{"formula": "Al6PAs3Sb2", "sg": "No. 156", "case": "neutral Al monovacancy (V_Al) (site 6 of 6), 48-atom simulation cell", "xc": "HSE06", "remark": "doubtful", "net spin moment of the cell [μB]": 0.500, "largest spin moment on one atom [μB]": 0.093}
{"formula": "MoMn2Ga", "sg": "No. 123", "case": "Mo-site W (W_Mo), doped with 25% tungsten", "xc": "LDA", "remark": "doubtful", "net spin moment of the cell [μB]": 0.005}
{"formula": "InCrGaF6", "sg": "C2", "case": "neutral F interstitial, 27-atom cell", "xc": "PBEsol", "net spin moment of the cell [μB]": 11, "largest spin moment on one atom [μB]": 3.167}
{"formula": "Mo2STe3", "sg": "No. 187", "case": "neutral Mo on the Te site (Mo_Te) (site 1 of 3), 48-atom simulation cell", "xc": "rVV10", "remark": "doubtful: the moment doesn't fit the electron count, so bands are partly filled on this k-mesh", "net spin moment of the cell [μB]": 0.613, "largest spin moment on one atom [μB]": 0.115}
{"formula": "cubic yttrium oxide", "case": "Y-site W (W_Y) (site 2 of 2), 1 out of 16", "xc": "PBEsol+SOC", "net spin moment of the cell [μB]": 2.933, "largest orbital moment on one atom, in size [μB]": 0.283}
{"formula": "zinc blende SiGe", "sg": "No. 216", "case": "Si-site Re (Re_Si), 1 out of 27", "xc": "PBEsol", "remark": "doubtful", "net spin moment of the cell [μB]": 0.160, "largest spin moment on one atom [μB]": 0.071}
{"formula": "GaAl6P2As5", "sg": "R3m", "case": "neutral As vacancy (site 3 of 5), 42-atom cell", "xc": "PBEsol", "remark": "doubtful: the moment doesn't fit the electron count, so bands are partly filled on this k-mesh", "net spin moment of the cell [μB]": 0.625, "largest spin moment on one atom [μB]": 0.051}
{"formula": "RbNaCuP", "sg": "No. 11", "case": "neutral P monovacancy (V_P), 32-atom simulation cell", "xc": "TASK", "net spin moment of the cell [μB]": 1}
{"formula": "Rb2Co2NiS4", "sg": "No. 69", "case": "neutral Ni monovacancy (V_Ni), 36-atom simulation cell", "xc": "r2SCAN+rVV10", "net spin moment of the cell [μB]": 10, "largest spin moment on one atom [μB]": 1.212}
{"formula": "stannite-type copper cobalt tin selenide", "case": "Cu-site Hg (Hg_Cu), 1 out of 8", "xc": "SCAN+rVV10", "remark": "doubtful", "net spin moment of the cell [μB]": 0.014, "largest spin moment on one atom [μB]": 2.273}
{"formula": "magnesium indium oxide", "sg": "No. 74", "case": "Mg-site Cu (Cu_Mg), 1 out of 4", "xc": "DD-r2SCANH", "net spin moment of the cell [μB]": 1, "largest spin moment on one atom [μB]": 0.823}
{"formula": "BiTaO4", "sg": "P-1", "case": "Zn substituting for Ta (site 1 of 2), 1 in 4", "xc": "PBEsol", "net spin moment of the cell [μB]": 1, "largest spin moment on one atom [μB]": 0.179}
{"formula": "BaNi4O8", "sg": "No. 166", "case": "O-site B (B_O) (site 1 of 2), 1 out of 16", "xc": "HSE06", "net spin moment of the cell [μB]": 9, "largest spin moment on one atom [μB]": 1.650}
{"formula": "KLiMgO2", "sg": "No. 12", "case": "neutral Mg monovacancy (V_Mg), 30-atom simulation cell", "xc": "TASK", "net spin moment of the cell [μB]": 2, "largest spin moment on one atom [μB]": 0.577}
{"formula": "MgAgCl3", "sg": "No. 162", "case": "Mg-site Cu (Cu_Mg), 1 out of 6", "xc": "OFR2", "net spin moment of the cell [μB]": 1, "largest spin moment on one atom [μB]": 0.521}
{"formula": "La3AlO6", "sg": "No. 36", "case": "O-site Br (Br_O) (site 3 of 4), 1 out of 24", "xc": "LDA", "net spin moment of the cell [μB]": 1, "largest spin moment on one atom [μB]": 0.412}
{"formula": "PbClBr", "sg": "No. 62", "case": "Pb-site In (In_Pb), 1 out of 8", "xc": "EV93", "net spin moment of the cell [μB]": 0.999, "largest spin moment on one atom [μB]": 0.420}
{"formula": "PdSe6Cl2", "sg": "No. 14", "case": "neutral Cl on the Pd site (Cl_Pd), 36-atom simulation cell", "xc": "PBEsol", "remark": "doubtful", "net spin moment of the cell [μB]": 0.000, "largest spin moment on one atom [μB]": 0.000}
{"formula": "HfTiGe2O8", "sg": "No. 6", "case": "O-site F (F_O) (site 7 of 8), 1 out of 32", "xc": "r²SCAN", "net spin moment of the cell [μB]": 1, "largest spin moment on one atom [μB]": 0.294}
{"formula": "YCrO4F", "sg": "No. 12", "case": "neutral O monovacancy (V_O) (site 1 of 3), 28-atom simulation cell", "xc": "LDA", "net spin moment of the cell [μB]": 2, "largest spin moment on one atom [μB]": 1.979}
{"formula": "TiSi3O8", "sg": "No. 10", "case": "O-site N (N_O) (site 4 of 4), doped with 12.5% nitrogen", "xc": "PBEsol", "net spin moment of the cell [μB]": 1, "largest spin moment on one atom [μB]": 0.559}
{"formula": "SrMgSe2", "sg": "No. 166", "case": "Sr-site La (La_Sr), 1 out of 7", "xc": "DD-r2SCANH", "remark": "doubtful", "net spin moment of the cell [μB]": 0.250, "largest spin moment on one atom [μB]": 0.067}
{"formula": "AgAlO2", "sg": "P63/mmc", "case": "V substituting for Al, 1 in 8", "xc": "AM05", "net spin moment of the cell [μB]": 1.939, "largest spin moment on one atom [μB]": 1.628}
{"formula": "InAl3PAs3", "sg": "No. 156", "case": "neutral As monovacancy (V_As) (site 2 of 3), 32-atom simulation cell", "xc": "SCAN+rVV10", "remark": "doubtful: the moment doesn't fit the electron count, so bands are partly filled on this k-mesh", "net spin moment of the cell [μB]": 0.796, "largest spin moment on one atom [μB]": 0.056}